Crystal	Space group	Case	Theory	Remark	Surface energy γ [J/m^2]
WMoO6	P21	(100) surface	DFT-r2SCAN	may be polar	1.75
Ba2BiInSeS4	Cmc21	(010) surface	r2SCAN+rVV10	-	0.59
Pt3 Sn1(10-10) slab	P63/mmc, hexagonal	-	DFT-r2SCAN	-	1.32
Ca1 Si1 Te3(10-17) slab	R-3, rhombohedral	-	r2SCAN+rVV10	-	0.23
TaGa2Si	I4/mmm	(001) surface	DFT-r2SCAN	-	0.53
NiCu8Ge3	P63	(0001) surface, no spin	DFT-r2SCAN	perhaps lowered by a distortion	1.14
orthorhombic tungsten dioxide(101) slab	-	-	DFT-r2SCAN	-	1.69
Cs1 P4 Pd2(110) slab	I4/mmm, tetragonal	-	DFT-r2SCAN	-	0.40
Hf1 N3 Re1(023) slab	Cmcm, orthorhombic	-	DFT-r2SCAN	perhaps lowered by a distortion	1.35
Hf1 N2 Ti1(20-21) slab	P63/mmc, hexagonal	-	DFT-r2SCAN	-	2.19
Nb9Mo2C9	P-1	(130) surface	DFT-r2SCAN	-	1.79
Ba2 Ga6 Sb2 Sn9(110) slab	F-43m, cubic	-	r2SCAN+rVV10	-	0.73
epsilon-Bi2O3	Pccn	(100) surface	DFT-r2SCAN	-	0.21
Ca2AlSbO6	R-3	(11-23) surface	DFT-r2SCAN	-	1.50
copper(I) perrhenate(120) slab	P2/c, monoclinic	-	r2SCAN+U+rVV10	-	0.54
Co1 Pd1 Pt2(221) slab	P4/mmm, tetragonal	-	DFT-r2SCAN	-	1.90
O3 Sc1 Tl1(111) slab	Ibca, orthorhombic	-	DFT-r2SCAN	-	0.82
Al1 Cs3 Cu2 S8 Sn2(100) slab	P422, tetragonal	-	DFT-r2SCAN	-	0.16
K4 Nb9 O16(100) slab	Fmm2, orthorhombic	-	DFT-r2SCAN	-	0.24
S8 Tl1 V4(20-25) slab	R3m, rhombohedral	-	DFT-r2SCAN	-	0.22
titanium monosilicide(112) slab	I41/amd, tetragonal	-	DFT-r2SCAN	-	1.55
Bi4 Br6 Ca12 I3 K3 Se3(310) slab	Pm-3n, cubic	-	DFT-r2SCAN	perhaps lowered by a distortion	0.40
B1 N1 Zr4(130) slab	Cmmm, orthorhombic	-	DFT-r2SCAN	-	1.74
Ag1 F2 H1 I2 K2(001) slab	C2221, orthorhombic	-	r2SCAN+rVV10	-	0.21
NbFeGe2	Pbam	(001) surface	DFT-r2SCAN	-	1.18
ThTc3B2	P6/mmm	(20-21) surface	DFT-r2SCAN	-	2.16
Dy1 O4 U1(111) slab	Fd-3m, cubic	-	DFT-r2SCAN	may be polar	0.97
Ge1 O1 Sr3(121) slab	Pnma, orthorhombic	-	DFT-r2SCAN	-	0.69
CaH3IO6	R3	(02-21) surface	r2SCAN+rVV10	-	0.62
Ba5 O1 Tl3(110) slab	P4/nmm, tetragonal	-	DFT-r2SCAN	-	0.38
Ge1 Ta4 Te4(150) slab	Ibam, orthorhombic	-	r2SCAN+rVV10	-	0.16
Cu1 In2 Pt2 Sb1 Zr3(100) slab	Cm, monoclinic	-	DFT-r2SCAN	may be polar	1.67